Computed values

## titanium nitride in Fm-3m, no. 225, He at a vacancy trap on the Ti sublattice, He coordinated by 6 N
r2SCAN results
minimum He-N distance: 2.21 Å
d(He–V_Ti) with the vacancy at the nearest ideal Ti site: 0.00 Å